We ran hybrid DFT (HSE06) on AgPbBiSe3 (space group P3m1) and found that its calculated direct band gap is 0.93 eV. Experiment gives AgPbBiSe3 (cubic, Fm-3m) a band gap of 0.48 eV. We ran DD-r2SCANH with spin-orbit coupling on LuAuO2 (space group R-3m) and found that its energy by which the lowest direct gap exceeds the band gap with the DD-r2SCANH functional is 0.00 eV. We ran DFT (r2SCAN) on TiGa2Ge (space group I4/mmm) and found that its heat of formation is -0.28 eV per atom. We ran DFT-PBE on Ba2CuN2 (space group I4/mmm) and found that its largest atom-resolved magnetic moment is 0.24 Bohr magnetons, its Js is 0.10 T, its absolute DOS spin polarization at EF is 16 % and its E(lowest non-FM order) − E(FM) is 2 meV per magnetic atom. We ran DFT (r2SCAN) on RaCeN2 (space group P63/mmc) and found that its heat of formation is -1.12 eV per atom. We ran DFT (r2SCAN) on CeThRh2Sb2 (space group P-4m2) and found that its calculated E_gap is 0.29 eV. We ran DFT (r2SCAN) on Tl3TmU5O18 (space group P-1) and found that its volume per atom is 16.9 Å^3/atom. When Cs2SnP2 (space group C2/c) is calculated with r2SCAN+rVV10, the heat of formation is -0.53 eV per atom. We ran r2SCAN+rVV10 on RbAu (space group P63/mmc) and found that its heat of formation is -0.26 eV per atom. We ran r2SCAN, of the electrons alone, at long wavelengths on K3SbS4 (space group I-43m) and found that its refraction index is 1.920 and its optical anisotropy Δn is 0.000. We ran BSE on r2SCAN on (ClO2)PF6 (space group Cmm2) and found that its linear dichroism in O K-edge XAS is 10.513 Mb and its E_CBM − E_peak for the first O K-edge XANES peak (BSE) is 5.8 eV. We ran DFT-PBEsol on TiZnAl2 (space group P4/mmm) and found that its phonon contribution to the resistivity at T = 300 K along the best-conducting axis is 5.87 uOhm cm, its ratio of the largest to the smallest principal resistivity is 1.24, its electron-phonon resistivity at 77 K in the Ziman approximation is 0.55 uOhm cm, its phonon-limited temperature coefficient of resistivity α (300 K) is 0.408 % per K, its electron mean free time in the Drude model at 300 K is 28.6 fs and its unscreened plasma energy ħω_p calculated with the PBEsol functional is 5.04 eV. We ran hybrid DFT (HSE06) on AlWO4 (space group C2/m) and found that its heat of formation is -2.52 eV per atom. We ran hybrid DFT (HSE06) on ZnBeTe2 (space group P-4m2) and found that its calculated direct band gap is 2.79 eV. We ran r2SCAN, of the electrons alone, at long wavelengths on CsBr3 (space group Pnma) and found that its refraction index is 1.864 and its optical anisotropy Δn is 0.407. When AgLaO2 (space group R-3m) is calculated with r2SCAN, Reuss's bound at 300 K, the Reuss bulk modulus KR at 300 K (r2SCAN) is 97 GPa.